crystal & symmetry & method & remark & net moment [μB per atom] \\
\hline
Ba3NbAs3O & Pnma, orthorhombic & r2SCAN & - & 0.0 \\
CdZn4O5 & Cmc2_1, orthorhombic & r2SCAN & - & 0.0 \\
Ca2WAl & P2/m & r2SCAN & - & 0.0 \\
BaLa2SnTe2 & C2/c, monoclinic & r2SCAN & - & 0.0 \\
Y5B & Cmcm, orthorhombic & r2SCAN & - & 0.0 \\
Al2TaO5 & P-1, triclinic & r2SCAN & - & 0.0 \\
Na3FeSc2Ir2O9 & P-6m2, hexagonal & r2SCAN & the magnetic order is undecided & 0.1 \\
CoNiB & Pnma, orthorhombic & r2SCAN & - & 0.5 \\
CuFeSc2O6 & Ibca, orthorhombic & r²SCAN+U & - & 0.0 \\
FeGa4 & I-43d, cubic & r2SCAN & - & 0.4 \\
Ba2Mn2Cu5Ge2As2 & I4/mmm, tetragonal & r2SCAN & - & 0.0 \\
LiLa3TiO7 & P21 & r2SCAN & - & 0.0 \\
MnCoRu6 & Pmm2, orthorhombic & r2SCAN & - & 0.0 \\
Li4Be3O5 & C2 & r2SCAN & - & 0.0 \\
LaGaO2 & C2/m, monoclinic & r2SCAN & - & 0.0 \\
Cu4(SO4)Se & P-1, triclinic & r²SCAN+rVV10 & - & 0.0 \\